Computed values

Within HSEsol, Mg8Hg23BeS32 [P-42m] is found to have a volume of 24 A^3/atom. In experiments on BeTe (F-43m), the band gap is 2.8 eV. Within G0W0 from r2SCAN, BeTe [F-43m] is found to have a computed E_g (G0W0) of 3.23 eV. In the lab, BiCuS2 (Pnma) shows a density of 6.38 g/cm³ (emplectite, 298 K). Within r2SCAN+D4, orthorhombic BiCuS2 [Pnma] is found to have a density ρ of 6.46 g/cc and a decomposition energy (negative if stable) of -4 meV atom⁻¹. Within r2SCAN+rVV10, rhombohedral SrSi(BO3)2 [R-3] is found to have a density ρ of 3.84 g/cc, a decomposition energy (negative if stable) of 79 meV atom⁻¹ and an atomisation energy per atom of 6.59 eV/atom. a (331)-oriented cubic ScTiPd2 surface [Fm-3m] was studied in r²SCAN, where its specific surface energy equals 1.4 J/m^2. Within r²SCAN, hexagonal Ti4CuO2 [P63/mmc] is found to have a density ρ of 5.57 g/cc, a decomposition energy (negative if stable) of 138 meV atom⁻¹, an atomisation energy per atom of 5.62 eV/atom and a DOS at the Fermi level of 0.72 per eV per atom. a (001)-oriented orthorhombic TaNiB surface [Pnma] (no spin) was studied in r²SCAN, where its work function Φ equals 4.5 eV. rhombohedral ScMgHfNb2Al5 [R-3m] was studied in GGA-PBEsol, where its bulk modulus B_0 equals 114 GPa. A neutral Te vacancy in orthorhombic CsAc2CuTeSe3 [Cmcm] was studied in r2SCAN+rVV10, where its change in total cell magnetization due to one vacancy equals 0.00 μ_B. Within r²SCAN, monoclinic SrCa2Al2N4 [C2] is found to have a bulk modulus B_0 of 114 GPa. Within r2SCAN+rVV10, LiMgCd2ZnAlS6 [P1] is found to have a density ρ of 3.43 g/cc, a decomposition energy (negative if stable) of 22 meV atom⁻¹ and an atomisation energy per atom of 3.67 eV/atom. Within r2SCAN+U, monoclinic LiSr6La2V3O16 [C2/m] is found to have a density ρ of 5.46 g/cc and a decomposition energy (negative if stable) of 15 meV atom⁻¹. Within r²SCAN, monoclinic MoIr2 [C2/c] is found to have a bulk modulus B_0 of 354 GPa. Within the study of adsorption in the RPA (on RPBE's orbitals and structures), a (11-20)-oriented trigonal TiRh3Ga2 surface [P-3m1] (sites: 2) is found to have a ΔE_RPA(top − best non-top site) for CO of -0.32 eV. Within r²SCAN, tetragonal Cu4Au2Te [P4/nmm] is found to have a density ρ of 11.82 g/cc, an atomisation energy per atom of 3.55 eV/atom and a DOS at the Fermi level of 0.28 per eV per atom. rhombohedral KNaNbSbO6 [R3] was studied in r²SCAN, where its density ρ equals 5.03 g/cc, its decomposition energy (negative if stable) equals 39 meV atom⁻¹ and its atomisation energy per atom equals 5.04 eV/atom.